DFT results

- titanium dioxide [P6₄22, hexagonal], point defect v_O⁰, 27-atom cell, O-rich: DFT (PBEsol) defect formation energy 6.1 eV
- W₂MoSi₆ [Immm, orthorhombic], point defect As_Si (next to 1 Mo, 5 Si and 4 W), 1 in 18: DFT (PBE) density of states within about 0.4 eV of the Fermi level 0.171 states/eV per atom
- ScTaRuFe [P4mm, tetragonal], (110) facet, 4.4 Å film: DFT (PBEsol) mean distance to the nearest neighbour 2.459 Å, distance between the film's outermost nuclei 2.517 Å, shortest distance between two atoms 2.358 Å
- Ga4PAs3 [R3m], (11-20) surface, 6.0 Å film: DFT (PBEsol) ionization energy 5.1 eV
- BiSb₃Se₂Te₄, point defect v_Se⁰ (next to 2 Bi and 4 Sb) in a sheet, 20-atom cell: DFT (PBEsol) height between the outermost atoms 6.998 Å, mean outward shift of the defect site's first shell of neighbours -0.131 Å, largest shift of a host atom 0.222 Å
- Zr₂FeB₂ [P4/mbm, tetragonal]: SevenNet-0 (machine-learned potential) energy of formation -0.5 eV/atom
- YSc₃O₆ [R3, rhombohedral]: r2SCAN+rVV10 calculated band gap 4.9 eV
- ScBi₃O₄Se₂ [Amm2, orthorhombic]: MACE-MPA-0 (machine-learned potential) highest zone-centre vibration of the computed cell 539.5 cm⁻¹
- Ag₈O₃F [P3̄m1, trigonal]: DFT (PBEsol) density of states within about 0.4 eV of the Fermi level 0.442 states/eV per atom, energy of mixing from Ag2F and Ag2O in the P-3m1 structure -4.041 meV/atom
- MgZn₂O₃ [Imm2, orthorhombic]: SevenNet-l3i5 (machine-learned potential) volume 12 Å³/atom
- cesium [P6₃/mmc, hexagonal], point defect Ba_Cs, 1 in 36: DFT (PBE) lattice constant a 5.525 Å, mean distance from the doped site to its 12 nearest neighbours 5.339 Å, change in volume per atom -2.090 %
- Cu₂HfP₂ [P3̄m1, trigonal]: DFT (r2SCAN) density of states within about 0.2 eV of the Fermi level 0.104 states/eV per atom